Calculated properties

With HSE, we obtain for rhombohedral BeCd₂ZnTe₄ (space group R3m) (+3% (0001) biaxial strain) a wavenumber of the lowest-lying optical phonon at the Brillouin zone centre (negative if imaginary) of 28.55 cm-1. Calculations on rhombohedral TiSiC₂ (space group R3m) with PET-OMat-S (machine-learned potential) yield a wavenumber of the lowest-lying optical phonon at the Brillouin zone centre (negative if imaginary) of 151.2 cm-1. Calculations on cubic Ba₂ScZrO₆ (space group Fm3̄m) with MACE-MPA-0 (machine-learned potential) yield a wavenumber of the lowest-lying optical phonon at the Brillouin zone centre (negative if imaginary) of 52.62 cm-1. With GGA-PBEsol, we obtain for rhombohedral Na₂TaBiO₆ (space group R3) (+0.8% (101̄0) biaxial strain) a wavenumber of the lowest-lying optical phonon at the Brillouin zone centre (negative if imaginary) of 53.72 cm-1, an average electronic part of the relative permittivity of 6.070 and a zero-frequency electronic refractive index (directional average) of 2.464. With r²SCAN, we obtain for rock-salt GaTe (space group Fm-3m) (-2% uniaxial strain along [111]) a wavenumber of the lowest-lying optical phonon at the Brillouin zone centre (negative if imaginary) of 70.81 cm-1. Calculations on V3Mo5 (space group Im-3m) with GGA-PBEsol yield a wavenumber of the lowest-lying optical phonon at the Brillouin zone centre (negative if imaginary) of 188.1 cm-1, an electron-phonon coupling constant λ of 0.264 and an electron MFP at room temperature of 15.11 nm. With r²SCAN, we obtain for ilmenite-type magnesium metagermanate (space group R3̄) (-3% [0001] uniaxial strain, lateral dimensions fixed) a wavenumber of the lowest-lying optical phonon at the Brillouin zone centre (negative if imaginary) of 213.2 cm-1, an average electronic part of the relative permittivity of 3.376, a zero-frequency electronic refractive index (directional average) of 1.837 and a double refraction (n_e − n_o) of -0.092. In the lab, unstrained MgGeO3 (phase not stated) shows a refractive index of 1.741 (at 589 nm, least principal value). Calculations on rhombohedral Pb₃SnO₆ (space group R3̄) with HSE yield a wavenumber of the lowest-lying optical phonon at the Brillouin zone centre (negative if imaginary) of 63.34 cm-1. Calculations on cubic ordered TaGe₀.₂₅Sn₀.₇₅ (space group P4̄3m) with rev-vdW-DF2 yield a wavenumber of the lowest-lying optical phonon at the Brillouin zone centre (negative if imaginary) of -51.23 cm-1. With GFN1-xTB (tight binding), we obtain for rhombohedral AlB₄P₃As₂ (space group R3m) (at 1.5 GPa) a wavenumber of the lowest-lying optical phonon at the Brillouin zone centre (negative if imaginary) of 45.90 cm-1. With GGA-PBEsol, we obtain for orthorhombic MgZn₄SeTe₄ (space group Imm2) (fixed CdZn₄SeTe₄ cell) a wavenumber of the lowest-lying optical phonon at the Brillouin zone centre (negative if imaginary) of 40.28 cm-1. With GGA-PBEsol, we obtain for SrLaAuS3 (space group Cmcm) a wavenumber of the lowest-lying optical phonon at the Brillouin zone centre (negative if imaginary) of 33.57 cm-1, an average electronic part of the relative permittivity of 7.365 and a zero-frequency electronic refractive index (directional average) of 2.714. Calculations on rhombohedral NaFeS₃ (space group R3̄) (+2% (0001) biaxial strain) with PET-MAD-S 1.6 (machine-learned potential) (remark: doubtful: it relaxed to a cell whose proportions differ from the given one's by over 8%) yield a wavenumber of the lowest-lying optical phonon at the Brillouin zone centre (negative if imaginary) of 59.36 cm-1. With r2SCAN+D3(BJ), we obtain for monoclinic AuAsTe (space group Cm) a wavenumber of the lowest-lying optical phonon at the Brillouin zone centre (negative if imaginary) of 51.53 cm-1. Calculations on hexagonal CuSn (space group P6/mmm) with HSE yield a wavenumber of the lowest-lying optical phonon at the Brillouin zone centre (negative if imaginary) of 34.46 cm-1. Calculations on trigonal Cs₂AgRhCl₆ (space group P3̄m1) with r²SCAN yield a wavenumber of the lowest-lying optical phonon at the Brillouin zone centre (negative if imaginary) of 39.97 cm-1, an average electronic part of the relative permittivity of 3.141 and a zero-frequency electronic refractive index (directional average) of 1.772. With EAM (force field), we obtain for Co3Al (space group Fm-3m) a wavenumber of the lowest-lying optical phonon at the Brillouin zone centre (negative if imaginary) of 200.8 cm-1. With r²SCAN, we obtain for Sc2ZrNbGe2 (space group P-4m2) a wavenumber of the lowest-lying optical phonon at the Brillouin zone centre (negative if imaginary) of 121.7 cm-1. With PET-OMat-S (machine-learned potential), we obtain for trigonal MoRuIrO₆ (space group P3m1) a wavenumber of the lowest-lying optical phonon at the Brillouin zone centre (negative if imaginary) of 144.6 cm-1. With GGA-PBEsol, we obtain for Ga2Al2PAs3 (space group P3m1) a wavenumber of the lowest-lying optical phonon at the Brillouin zone centre (negative if imaginary) of 51.54 cm-1, a κ_l,avg (300 K) of 26.27 W m⁻¹ K⁻¹, a lattice thermal conductivity perpendicular to the c axis at room temperature of 30.98 W m⁻¹ K⁻¹, a κ_L along the c axis at room temperature of 16.83 W m⁻¹ K⁻¹ and an average κ_L at room temperature (isotopically pure) of 26.54 W m⁻¹ K⁻¹. With GGA-PBEsol, we obtain for trigonal K₂AgIrCl₆ (space group P3̄m1) (uniaxially strained by -0.5% along [11̄00]) a wavenumber of the lowest-lying optical phonon at the Brillouin zone centre (negative if imaginary) of -28.21 cm-1. Calculations on Si7C (space group I-42m) (at 7.5 GPa) with GGA-PBEsol yield a wavenumber of the lowest-lying optical phonon at the Brillouin zone centre (negative if imaginary) of 135.3 cm-1, a κ_l,avg (300 K) of 69.64 W m⁻¹ K⁻¹, a lattice thermal conductivity perpendicular to the c axis at room temperature of 74.43 W m⁻¹ K⁻¹, a κ_L along the c axis at room temperature of 60.07 W m⁻¹ K⁻¹ and an average κ_L at room temperature (isotopically pure) of 72.48 W m⁻¹ K⁻¹. Calculations on tetragonal Sc₂HfCdC (space group P4/mmm) with HSE yield a wavenumber of the lowest-lying optical phonon at the Brillouin zone centre (negative if imaginary) of 106.4 cm-1. Calculations on monoclinic Cu₃BiTe₄ (space group C2/m) with r²SCAN yield a wavenumber of the lowest-lying optical phonon at the Brillouin zone centre (negative if imaginary) of 10.36 cm-1. Calculations on shirokshinite (KNaMg₂Si₄O₁₀F₂) (uniaxially strained by -4.5% along [100]) with r²SCAN yield a wavenumber of the lowest-lying optical phonon at the Brillouin zone centre (negative if imaginary) of 77.97 cm-1, an average electronic part of the relative permittivity of 2.375 and a zero-frequency electronic refractive index (directional average) of 1.541. With r²SCAN, we obtain for orthorhombic ordered Hf₀.₅Zr₀.₅O₂ (space group Cmmm) a wavenumber of the lowest-lying optical phonon at the Brillouin zone centre (negative if imaginary) of 113.8 cm-1, a κ_l,avg (300 K) of 20.33 W m⁻¹ K⁻¹ and an average κ_L at room temperature (isotopically pure) of 20.54 W m⁻¹ K⁻¹. With PET-MAD-S 1.6 (machine-learned potential), we obtain for HfMoN (space group P4/nmm) a wavenumber of the lowest-lying optical phonon at the Brillouin zone centre (negative if imaginary) of 119.4 cm-1. Calculations on tetragonal ordered In₀.₅Ga₀.₅S (space group I4/mcm) with GGA-PBEsol yield a wavenumber of the lowest-lying optical phonon at the Brillouin zone centre (negative if imaginary) of 41.60 cm-1. With HSE, we obtain for trigonal SrRuIrSe₆ (space group P312) a wavenumber of the lowest-lying optical phonon at the Brillouin zone centre (negative if imaginary) of -54.27 cm-1. With MACE-MPA-0 (machine-learned potential), we obtain for hexagonal Ti₂SnN (space group P6₃/mmc) a wavenumber of the lowest-lying optical phonon at the Brillouin zone centre (negative if imaginary) of 68.30 cm-1. Calculations on CaCuAl6 (space group P4/mmm) with MACE-MPA-0 (machine-learned potential) yield a wavenumber of the lowest-lying optical phonon at the Brillouin zone centre (negative if imaginary) of 103.9 cm-1. Calculations on tetragonal Mo₄CoSi (space group I422) with MACE-MPA-0 (machine-learned potential) yield a wavenumber of the lowest-lying optical phonon at the Brillouin zone centre (negative if imaginary) of 95.49 cm-1.